| compound | space group | theory | result |
|---|---|---|---|
| Ag4BiP10 | R3m | r2SCAN | imaginary part of the dielectric constant due to interband transitions at 3 eV 11; imaginary part of the dielectric constant due to interband transitions at 5 eV 11 |
| YPdGe3 | Cmmm | r2SCAN | imaginary part of the dielectric constant due to interband transitions at 3 eV 15; imaginary part of the dielectric constant due to interband transitions at 5 eV 7.7 |
| Li4La3Ge4 | Immm | r2SCAN | bulk modulus 57 GPa |
| RbNb4Br11 | Pmma | r2SCAN+rVV10 shifted to the HSE06 gap | calculated onset energy in excess of the band gap Eg 0.19 eV; direct absorption onset at α = 10 μm⁻¹ 1.42 eV; 589 nm absorption coefficient due to k-conserving transitions 2.7 per μm; ideal solar cell efficiency for a 0.5 μm thick absorber with direct absorption only 26.5 % |
| C12H12NO2P | P21 | r2SCAN+rVV10 | avg. Bader vol. (C) 12.0 Å3; avg. Bader vol. (H) 5.9 Å3; avg. Bader vol. (P) 4.5 Å3; avg. Bader vol. (O) 16.6 Å3; avg. Bader vol. (N) 13.7 Å3 |
| Hf3Ru2Zn | P4/mmm | r2SCAN | reflectance (λ = 450 nm) 49 %; reflectance (λ = 550 nm) 53 %; reflectance (λ = 633 nm) 57 %; reflectance (λ = 650 nm) 58 % |
| Ti2AuGa3 | Imm2 | r2SCAN | small-sphere absorption in water over the 400–700 nm range 12 μm²/μm³; small-sphere absorption in water over the 700–1350 nm range 4.9 μm²/μm³ |
| SrSn5Te6 | C2/m | r2SCAN+rVV10 | E_hull 29 meV atom⁻¹; crystal binding energy relative to isolated atoms 3.41 eV per atom; mass density 6.10 g/cm^3; heat of formation with spin-orbit effects included -0.533 eV per atom |
| Ag2Au8Al | C2/m | r2SCAN | 44 component of the elastic stiffness tensor in Voigt notation 32.6 GPa; 55 component of the elastic stiffness tensor in Voigt notation 14.5 GPa; 66 component of the elastic stiffness tensor in Voigt notation 34.4 GPa; 15 component of the elastic stiffness tensor in Voigt notation -5.7 GPa; 25 component of the elastic stiffness tensor in Voigt notation -2.6 GPa; 35 component of the elastic stiffness tensor in Voigt notation 10.7 GPa |
| CaSbF5 | C2/c | r2SCAN | 5s-projected electron count per Sb site in the occupied bands 1.8; normalized first moment of the occupied Sb 5s projected density of states about the VBM -5.71 eV; 5p-projected electron count per Sb site in the occupied bands 1.0; normalized first moment of the occupied Sb 5p projected density of states about the VBM -5.63 eV; 2p-projected electron count per F site in the occupied bands 5.7; normalized first moment of the occupied F 2p projected density of states about the VBM -4.14 eV |
| K3NbO3S | P21/m | r2SCAN | hole effective mass along the b axis 6.5 m0; hole effective mass along a 16 m0 |
| TlReO2F4 | P-421m | r2SCAN+rVV10 | dE_g/dP -161 meV/GPa; calculated dE_g/d ln V 1.34 eV; calculated direct-gap volume deformation potential aV 0.91 eV; B 8.3 GPa |